Ba$_2$CaS$_3$ in #71, cell parameters taken from Ba$_2$SrS$_3$ | HSEsol | calculated bandgap 3.09 eV
Mg$_2$HgZnTe$_3$Se in #6 | r2SCAN | conduction-band effective mass 0.14 mₑ
Co3Si in P63/mmc, +2.4% uniaxial strain along [0001] | HSE06 | density of states within about 0.2 eV of the Fermi energy 0.492 states/eV per atom | energy relative to the unstrained structure 8.042 meV atom⁻¹ | σ$_{uniaxial}$ (tensile > 0) 10.82 GPa
platinum monosulfide in #131, uniaxial [100] strain of +2% | r2SCAN (remark: without LO-TO splitting) | maximum zone-center phonon frequency (no LO-TO splitting) 472 cm⁻¹
Ag$_2$In$_2$Se$_3$S in #6 | PBEsol (remark: without LO-TO splitting) | maximum zone-center phonon frequency (no LO-TO splitting) 332 cm⁻¹
Ti$_3$Pt$_4$ in #139, uniaxial [100] strain of -1.6% | r2SCAN | c lattice constant 19.96 Å | crystallographic density D$_x$ 13.81 g/cm³ | mean nearest-neighbour distance 2.633 Å | shortest Ti–neighbor distance in the first coordination shell 2.575 Å | first-shell Ti bond distance (max.) 3.382 Å | ⟨ε$_⊥$⟩ 0.674 %
Au3Ag2 in C2/m, -1.2% biaxial strain in the (001) plane | PBEsol | density of states within about 0.2 eV of the Fermi energy 0.273 states/eV per atom | energy relative to the unstrained structure 1.948 meV atom⁻¹ | average in-plane stress (tensile positive) -1.483 GPa
TaZnNi in P63/mmc | PBEsol | calculated bandgap 0.00 eV
hafnium monoboride in #63 | rSCAN | density of states within about 0.2 eV of the Fermi energy 0.430 states/eV per atom | Fermi velocity averaged over the Fermi surface 5.061 10⁵ m/s
ScTiN in P3m1 | RPA@r²SCAN (remark: doubtful: it includes the strain energy of another functional's geometry) | formation energy -1.23 eV per atom
Ag$_6$As$_2$O$_6$SeS in #146 | r2SCAN | crystallographic density D$_x$ 5.949 g/cm³ | mean nearest-neighbour distance 1.927 Å | lattice parameter along the a axis 8.808 Å | c lattice constant 12.51 Å | average distance from the As site to the atoms in its nearest-neighbour shell 2.381 Å
Na$_2$MgH$_4$ in #139 | r2SCAN | calculated bandgap 4.13 eV